{"formula": "CdIn2GeN4", "sg": "I-42m", "xc": "DFT-r2SCAN", "electronic permittivity": 7.73, "ionic permittivity": 5.43, "refractive index": 2.78, "birefringence": 0.057, "reflectance below the gap": 0.222, "electronic polarisability [Å³ per formula unit]": 18.9}
{"formula": "Bi2TiO5", "sg": "Pnma", "xc": "DFT-HSE06", "electronic permittivity": 4.97, "refractive index": 2.23, "birefringence": 0.139, "reflectance below the gap": 0.145, "electronic polarisability [Å³ per formula unit]": 16.6}
{"formula": "Mg1 P4", "sg": "P2₁/c, monoclinic", "xc": "DFT-r2SCAN", "electronic permittivity": 9.14, "ionic permittivity": 3.05, "refractive index": 3.02, "birefringence": 0.348, "reflectance below the gap": 0.253, "electronic polarisability [Å³ per formula unit]": 17.2}
{"formula": "Ag(C₄H₄N₂)(NO₂)", "sg": "C2/c, monoclinic", "xc": "DFT-HSE06", "electronic permittivity": 3.07, "refractive index": 1.75, "birefringence": 0.306, "reflectance below the gap": 0.075, "electronic polarisability [Å³ per formula unit]": 13.9}
{"formula": "SnW(PO4)2", "sg": "C2/m", "xc": "DFT-HSE06", "electronic permittivity": 3.59, "refractive index": 1.89, "birefringence": 0.086, "reflectance below the gap": 0.095, "electronic polarisability [Å³ per formula unit]": 17.7}
{"formula": "Cr1 Dy1 O4", "sg": "I4₁22, tetragonal", "xc": "r²SCAN+U and HSE06", "electronic permittivity": 4.08, "ionic permittivity": 9.10, "refractive index": 2.02, "birefringence": 0.218, "reflectance below the gap": 0.114, "electronic polarisability [Å³ per formula unit]": 9.52}
{"formula": "Ba3 Mn1 O9 Sn2", "sg": "P3̄m1, trigonal", "xc": "DFT-HSE06", "electronic permittivity": 5.07, "refractive index": 2.25, "birefringence": 0.019, "reflectance below the gap": 0.148, "electronic polarisability [Å³ per formula unit]": 27.5}
{"formula": "Al1 Cd1 S1 Sb1", "sg": "R3m, rhombohedral", "xc": "DFT-HSE06", "electronic permittivity": 7.30, "refractive index": 2.70, "birefringence": 0.058, "reflectance below the gap": 0.211, "electronic polarisability [Å³ per formula unit]": 17.5}
{"formula": "La2 Mn3 O14 Sb3", "sg": "C2/m, monoclinic", "xc": "DFT-HSE06", "electronic permittivity": 4.12, "refractive index": 2.03, "birefringence": 0.080, "reflectance below the gap": 0.116, "electronic polarisability [Å³ per formula unit]": 34.0}
{"formula": "ScAlTe3", "sg": "Ama2", "xc": "r²SCAN and r²SCAN+rVV10", "electronic permittivity": 7.73, "ionic permittivity": 4.16, "refractive index": 2.78, "birefringence": 0.583, "reflectance below the gap": 0.222, "electronic polarisability [Å³ per formula unit]": 27.6}
{"formula": "F6 Rh1 Ru1", "sg": "R3̄, rhombohedral", "xc": "r²SCAN and HSE06", "electronic permittivity": 3.91, "ionic permittivity": 1.44, "refractive index": 1.98, "birefringence": 0.085, "reflectance below the gap": 0.108, "electronic polarisability [Å³ per formula unit]": 11.3}
{"formula": "Bi2 Ge1 Se4", "sg": "R3m, rhombohedral", "xc": "r²SCAN and r²SCAN+rVV10", "electronic permittivity": 21.1, "ionic permittivity": 30.0, "refractive index": 4.59, "birefringence": 0.708, "reflectance below the gap": 0.413, "electronic polarisability [Å³ per formula unit]": 39.7}
{"formula": "Mo1 O4 Y1", "sg": "C2/c, monoclinic", "xc": "PBEsol+U", "electronic permittivity": 5.39, "ionic permittivity": 14.7, "refractive index": 2.32, "birefringence": 0.194, "reflectance below the gap": 0.158, "electronic polarisability [Å³ per formula unit]": 10.2}
{"formula": "Ca2 Fe1 O6 Sb1", "sg": "P2₁/c, monoclinic", "xc": "DFT-HSE06", "electronic permittivity": 4.21, "refractive index": 2.05, "birefringence": 0.017, "reflectance below the gap": 0.119, "electronic polarisability [Å³ per formula unit]": 14.4}
{"formula": "SrTiTeO6", "sg": "P312", "xc": "DFT-r2SCAN", "electronic permittivity": 3.74, "ionic permittivity": 8.89, "refractive index": 1.93, "birefringence": 0.306, "reflectance below the gap": 0.101, "electronic polarisability [Å³ per formula unit]": 14.3}
{"formula": "FeTiO3", "sg": "P1", "xc": "r²SCAN+U and HSE06", "electronic permittivity": 5.27, "ionic permittivity": 15.2, "refractive index": 2.30, "birefringence": 0.171, "reflectance below the gap": 0.155, "electronic polarisability [Å³ per formula unit]": 7.45, "measured": "FeTiO3 (ilmenite, R-3): refractive index 2.7 (at 589 nm, in the basal plane)"}